Calculated properties

Within transition-state theory on ωB97M-V//r2SCAN+rVV10, tetrakis(dimethylamido)hafnium adsorbed on a full inhibitor layer of 1,2,4-triazole (bound by triazole + OH* → C2H2N3* + H2O; 4.2 per nm²), less one molecule per cell, on a-HfO2 slab with 6.7 surface OH per nm² (1.19 nm² supercell, gas pressure 10 Pa) (remark: not checked against measurements; one patch of a glass that a learned potential made; with estimated vibrations) is found to have a log10 of the equilibrium fractional coverage by the intact molecule, ignoring reactions (250 °C) of -8.4. Within transition-state theory on HSE06-D3(BJ)//r2SCAN+rVV10, tricarbonyl(trimethylenemethane)ruthenium adsorbed on a full inhibitor layer of (3-aminopropyl)triethoxysilane (bound by APTES + H* → SiC7H18NO2* + C2H6O; 0.7 per nm²) on methylated a-SiO2 representing SiOCH, with surface densities of 2.8 nm⁻² for Si-CH3 and 1.4 nm⁻² for OH (1.45 nm² supercell, gas pressure 10 Pa) (remark: not checked against measurements; one patch of a glass that a learned potential made; the slab may have a lower form; with estimated vibrations) is found to have a log10 of the equilibrium fractional coverage by the intact molecule, ignoring reactions (250 °C) of -7.4. Within transition-state theory on r2SCAN+rVV10, MoOF4 adsorbed on a full inhibitor layer of aniline (bound by aniline → C6H6N* + ½ H2; 2.7 per nm²), less one molecule per cell, on clean W(110) (1.48 nm² supercell, gas pressure 10 Pa) (remark: not checked against measurements; with estimated vibrations) is found to have a log10 of the equilibrium fractional coverage by the intact molecule, ignoring reactions (400 °C) of 0.0. Within transition-state theory on rev-vdW-DF2//r2SCAN+rVV10, tricarbonyl(trimethylenemethane)ruthenium adsorbed on a full inhibitor layer of butanoic acid (bound by nPrCOOH → C4H7O2* + ½ H2; 6.1 per nm²) on clean Cu(111) (1.48 nm² supercell, gas pressure 10 Pa) (remark: not checked against measurements; with estimated vibrations) is found to have a log10 of the equilibrium fractional coverage by the intact molecule, ignoring reactions (250 °C) of -11.3. Within transition-state theory on optB88-vdW//r2SCAN+rVV10, MoF6 adsorbed on H/Ru(0001) (θ = 1 ML, fcc hollows) (1.01 nm² supercell, gas pressure 10 Pa) (remark: not checked against measurements; a structure isn't fully relaxed; another reaction may be faster) is found to have a log10 of the equilibrium fractional coverage by the intact molecule, ignoring reactions (250 °C) of -5.8. Within transition-state theory on ωB97M-V//r2SCAN+rVV10, diethylzinc adsorbed on a full inhibitor layer of (dimethylamino)trimethylsilane (bound by SiMe3(NMe2) + H* → SiC3H9* + C2H7N; 2.7 per nm²), less one molecule per cell, on a-Al2O3 slab with 7.2 surface OH per nm² (1.11 nm² supercell, gas pressure 10 Pa) (remark: not checked against measurements; one patch of a glass that a learned potential made; the slab has a lower form; with estimated vibrations) is found to have a log10 of the equilibrium fractional coverage by the intact molecule, ignoring reactions (250 °C) of -2.1. Within transition-state theory on optB88-vdW//r2SCAN+rVV10, tricarbonyl(2,3-dimethylbutadiene)ruthenium adsorbed on NH-functionalized TiN(111) with all sites of the next N plane taken by NH (0.93 nm² supercell, gas pressure 10 Pa) (remark: not checked against measurements) is found to have a log10 of the equilibrium fractional coverage by the intact molecule, ignoring reactions (250 °C) of -7.5. HfCl4 adsorbed on a full inhibitor layer of pyridine (bound by pyridine → C5H4N* + H*; 2.0 per nm²) on amorphous MoO3 with 4.1 OH/nm² (model of the native oxide on Mo) (1.46 nm² supercell, gas pressure 10 Pa) was studied in transition-state theory on optB88-vdW//r2SCAN+rVV10 (remark: not checked against measurements; its electronic state is in doubt; one patch of a glass that a learned potential made; with estimated vibrations), where its log10 of the equilibrium fractional coverage by the intact molecule, ignoring reactions (250 °C) equals 0.0. Within transition-state theory on r2SCAN+rVV10, tricarbonyl(trimethylenemethane)ruthenium adsorbed on a full inhibitor layer of butanethiol (bound by BuSH → C4H9S* + ½ H2; 5.0 per nm²), less one molecule per cell, on Mo(110) with a (2×1) overlayer of 0.5 ML O in threefold hollow sites (1.82 nm² supercell, gas pressure 10 Pa) (remark: not checked against measurements; the reference layer relaxed to a lower form; with estimated vibrations) is found to have a log10 of the equilibrium fractional coverage by the intact molecule, ignoring reactions (250 °C) of -9.9.